Formula & Symmetry & Theory & Calculated electronic band gap [eV] \\
\hline
calcium iridium oxide Ca$_2$Ir$_3$O$_8$ & C2/m & HSE06 & 1.4 \\